First-principles data

With RPBE//r²SCAN+rVV10, we obtain for the etch step (*O)2Si(OH)2 + H3PO4(g) → (*O)Si(OH)2(OPO(OH)2) + *OH (H3PO4 breaking the Si-O back bond; once the site has reacted with 1 H2O) on amorphous SiO2 surface with a coverage of 4.1 OH/nm² (at the Si that starts bonded to O at 1.61, O at 1.63, O at 1.63 and O at 1.63 Å, whose 1.63 Å bond breaks, 1.45 nm² cell) (remark: not checked against measurements; one patch of a glass that a learned potential made; one site of one small amorphous model; the surface is metastable, as it has a lower form) an adsorption energy ΔE_ads of the unreacted species (more negative = more strongly bound) of -0.37 eV, a ΔE_rxn from isolated reactants to product of 0.05 eV and a reaction energy from separated reactants to product at the most favorable site found of -0.09 eV.
Calculations on the etch step (*Ge)(*GeH)(*Si)SiH + HCl(g) → (*Ge)(*GeH)(*Si)SiCl + H2(g) (HCl replacing H) on Si0.5Ge0.5(100)-(2×1) surface, each dimer atom capped by one H (at a site where one Si atom starts bonded to H at 1.49, Si at 2.36, Ge at 2.40, Ge at 2.45 Å, 1.22 nm² cell) with ωB97M-V//r²SCAN+rVV10 (remark: not checked against measurements; one random arrangement of the alloy) yield an adsorption energy E_ads prior to reaction, with negative values for exothermic adsorption of -0.18 eV, a net reaction energy including product desorption, relative to the separated reactants of -0.81 eV, an energy of reaction from the isolated reactants to the adsorbed products, without desorption of -0.86 eV and an E_des(product) of 0.05 eV.
Calculations on the reaction SiH4(g) → SiH3* + H* (dissociative adsorption) at the two atoms of one dimer (bare Si and bare Si) on otherwise Cl-terminated Si(001)-(2×1) (2.36 nm² cell) with rev-vdW-DF2//r²SCAN+rVV10 (remark: not checked against measurements) yield an E_ads of the unreacted molecule (negative = bound) of -0.52 eV and an energy of reaction, from isolated reactants to product of -2.18 eV.